DFT results

formula  space group  case  theory  result
PrBO3  Pnma  holes  hybrid DFT (HSE06)  Seebeck coefficient at 900 K and a carrier concentration of 1e+18 cm⁻³ 759 μV/K; Seebeck coefficient at 900 K and a carrier concentration of 1e+19 cm⁻³ 561 μV/K; Seebeck coefficient at 900 K and a carrier concentration of 1e+20 cm⁻³ 363 μV/K; Seebeck coefficient at 900 K and a carrier concentration of 1e+21 cm⁻³ 173 μV/K
Al2La6GeS14  P3, No. 143  300 K  DFT (r2SCAN)  lattice thermal conductivity 1.6 W/m·K; isotopically pure lattice thermal conductivity 1.6 W/m·K; lattice thermal conductivity κ_L for 100 nm grains 1.1 W/m·K; phononic thermal diffusivity 0.97 mm²/s; isochoric volumetric heat capacity 1.59 MJ/(m³ K); mode-heat-capacity-weighted average anharmonic linewidth as a percentage of frequency 2.8